Computed values

Task: estimate the r2SCAN with spin–orbit coupling result for C17H15BrN2O3 (P-1).
Answer: energy separation of the spin-split valence bands 0.00 meV, α (VB spin splitting) 0.00 eV Å, conduction-band spin splitting Δ_c 0.00 meV and CB spin-splitting coefficient α 0.00 eV Å

Task: estimate the r2SCAN result for In2PuO6 (P4_2/mnm).
Answer: in-plane electron effective mass m*_ab 8.7 m_0 and conduction-band effective mass along c 2.7 m_0

Task: estimate the r2SCAN result for Ba3Rh2O9 (R-3c).
Answer: in-plane electron effective mass m*_ab 11 m_0 and conduction-band effective mass along c 19 m_0

Task: estimate the r2SCAN+rVV10 result for La4GaNTe (Cmcm).
Answer: DOS at E_F 0.70 per eV per atom